Simulation summary

LaCu3Pt2 (#191), -0.8% uniaxial deformation along [1-100] by vdW-DF2 -> density of states within about 0.2 eV of the Fermi energy 0.263 states/eV per atom
cubic Laves phase yttrium dialuminide, under 1 GPa pressure by LAK -> density of states within about 0.2 eV of the Fermi energy 0.514 states/eV per atom
CSi3 (#115) by GGA-PBEsol -> density of states within about 0.2 eV of the Fermi energy 0.150 states/eV per atom
fluorite-type terbium dihydride by LDA (VWN) (remark: not the ground state; doubtful: the cells may differ in a second way, such as a distortion that only some of them made, so their differences needn't come from the stated change) -> density of states within about 0.2 eV of the Fermi energy 3.850 states/eV per atom
Sb4As3I3 (#12), biaxially strained by +2% in the (001) plane by PBE+D3(BJ) -> density of states within about 0.2 eV of the Fermi energy 0.436 states/eV per atom, energy difference ΔE with respect to the unstrained lattice 3.828 meV atom⁻¹, avg. in-plane stress (+ = tension) 1.076 GPa
Pt2CuIn (#123) by GGA-PBEsol -> density of states within about 0.2 eV of the Fermi energy 0.256 states/eV per atom, Fermi velocity averaged over the Fermi surface 6.115 10⁵ m/s, VRH shear modulus G 70.59 GPa, E_Hill 189.3 GPa, c11 265.5 GPa, c12 161.6 GPa
Na2NCl (P-6m2) by r2SCAN+D4 -> density of states within about 0.2 eV of the Fermi energy 0.294 states/eV per atom
ZrNi4Zn (#216), under biaxial strain of +1.6% in the (110) plane, other dimensions fixed by GGA-PBEsol -> density of states within about 0.2 eV of the Fermi energy 0.640 states/eV per atom, energy difference ΔE with respect to the unstrained lattice 7.937 meV atom⁻¹, avg. in-plane stress (+ = tension) 6.375 GPa
Mo3Sb2 (#166), under 3 GPa pressure by RPBE -> density of states within about 0.2 eV of the Fermi energy 0.755 states/eV per atom
La2TiVO6 (#225) by LDA -> density of states within about 0.2 eV of the Fermi energy 0.454 states/eV per atom, spin polarisation of the electronic states near the Fermi level 19.51 %, largest on-site spin moment 0.668 Bohr magnetons
WC-type MoN (P-6m2) by GGA-PBEsol -> density of states within about 0.2 eV of the Fermi energy 0.531 states/eV per atom, Fermi velocity averaged over the Fermi surface 6.407 10⁵ m/s, ΔE relative to P63mc 98.93 meV atom⁻¹
titanium nitride by LDA -> density of states within about 0.2 eV of the Fermi energy 0.422 states/eV per atom, Fermi velocity averaged over the Fermi surface 7.059 10⁵ m/s
Li2AgSn2 (I41/amd) by PBEsol+D3 -> density of states within about 0.2 eV of the Fermi energy 0.245 states/eV per atom
ZrNiSi4 (#166), with the lattice vectors of TiNiSi4 by GGA-PBE -> density of states within about 0.2 eV of the Fermi energy 0.255 states/eV per atom
Sr2ZrRuO6 (#123), -1.5% uniaxial deformation along [001] by GGA-PBEsol -> density of states within about 0.2 eV of the Fermi energy 0.411 states/eV per atom, spin polarisation of the electronic states near the Fermi level -2.01 %, uniaxial stress σ (positive in tension) -4.459 GPa
BiSe3 (#123), with the lattice vectors of AuSe3 by PBE+D4 -> density of states within about 0.2 eV of the Fermi energy 0.483 states/eV per atom, c11 268.3 GPa, c12 69.50 GPa, c13 74.63 GPa, c33 220.6 GPa, c44 -2.89 GPa
Sn2HF (#115), under 6 GPa pressure by GGA-PBE -> density of states within about 0.2 eV of the Fermi energy 0.326 states/eV per atom
BaSrTiRuO6 (#99), under biaxial strain of -2.25% in the (110) plane, other dimensions fixed by vdW-DF2 -> density of states within about 0.2 eV of the Fermi energy 0.374 states/eV per atom
TiCo2Al (P4/mmm), -2.4% uniaxial strain along [001] by GGA-PBE -> density of states within about 0.2 eV of the Fermi energy 0.657 states/eV per atom, Fermi velocity averaged over the Fermi surface 3.033 10⁵ m/s, energy difference ΔE with respect to the unstrained lattice 5.900 meV atom⁻¹, uniaxial stress σ (positive in tension) -6.642 GPa
Pb3C2Ge (#44) by GGA-PBEsol -> density of states within about 0.2 eV of the Fermi energy 0.160 states/eV per atom
MgAg2Cd (#225) by r²SCAN -> density of states within about 0.2 eV of the Fermi energy 0.253 states/eV per atom, Fermi velocity averaged over the Fermi surface 14.29 10⁵ m/s, VRH shear modulus G 24.83 GPa, E_Hill 67.62 GPa, c11 90.00 GPa, c12 76.92 GPa
antimony telluride (#71) by PBE+D3(BJ) -> density of states within about 0.2 eV of the Fermi energy 0.628 states/eV per atom, ΔE relative to C2/m 67.18 meV atom⁻¹
PdAgCuBi (#156), with the lattice vectors of PdAgCuIn by LDA -> density of states within about 0.2 eV of the Fermi energy 0.332 states/eV per atom
CuCo2AlO4 (#12) by GGA-PBEsol -> density of states within about 0.2 eV of the Fermi energy 0.365 states/eV per atom
Ti2NF2Br (#47) by r2SCAN+rVV10 -> density of states within about 0.2 eV of the Fermi energy 0.351 states/eV per atom
Hf2NS (#123) by PBE+SOC -> density of states within about 0.2 eV of the Fermi energy 0.516 states/eV per atom, Fermi velocity averaged over the Fermi surface 8.000 10⁵ m/s
MgHg3SeTe3 (#123) by SCAN -> density of states within about 0.2 eV of the Fermi energy 0.417 states/eV per atom
LuNi5 (P6/mmm), +2% uniaxial strain along [1-100], other dimensions held by GGA-PBEsol -> density of states within about 0.2 eV of the Fermi energy 1.069 states/eV per atom, spin polarisation of the electronic states near the Fermi level -37.14 %, largest on-site spin moment 0.386 Bohr magnetons
La2IrSn4 (Amm2), +3% biaxial strain in the (010) plane by GGA-PBE -> density of states within about 0.2 eV of the Fermi energy 0.557 states/eV per atom, energy difference ΔE with respect to the unstrained lattice 15.61 meV atom⁻¹, avg. in-plane stress (+ = tension) 2.979 GPa
MnP-type NiSi (Pnma), +2% biaxial strain in the (001) plane by r²SCAN -> density of states within about 0.2 eV of the Fermi energy 0.249 states/eV per atom
NbMoN2 (#164), under biaxial strain of +2% in the (10-10) plane, other dimensions fixed by GGA-PBEsol -> density of states within about 0.2 eV of the Fermi energy 0.404 states/eV per atom, Fermi velocity averaged over the Fermi surface 5.863 10⁵ m/s, energy difference ΔE with respect to the unstrained lattice 20.80 meV atom⁻¹, avg. in-plane stress (+ = tension) 16.36 GPa
BVGe2 (#160) by GGA-PBE (remark: not the ground state) -> density of states within about 0.2 eV of the Fermi energy 0.791 states/eV per atom, Fermi velocity averaged over the Fermi surface 2.838 10⁵ m/s, spin polarisation of the electronic states near the Fermi level 22.05 %, largest on-site spin moment 2.353 Bohr magnetons